Crystal; Space group; System; Method; Ionization energy [eV]
GaBN2(11-20) surface; P3m1, No. 156; 7.2 Å slab; AM05; 5.10
Pb4SSe2Te(11-20) surface; R3m, No. 160; 8.7 Å slab; hybrid DFT (HSE06); 5.02
Li2ZrF6; P-31m; (11-20) surface, 10.0 Å film; HISS; 10.67
SrBa2Sb2(11-20) surface; P-3m1, No. 164; 8.6 Å slab; DFT-PBEsol; 3.05
WLa2N4(010) surface; Fddd, No. 70; 13.3 Å slab; hybrid DFT (HSE06); 4.74
SnTiHf2S8; C2/m, No. 12; two-dimensional (2D) nanosheet, 2 ML; DFT (r2SCAN); 6.68
LiBa2RuO6; Fm-3m; (110) surface, 5.6 Å film; r²SCAN+D3(BJ)-ATM; 4.93
LiScF4; I41/a; (001) surface, 10.0 Å film; HSE12s; 11.37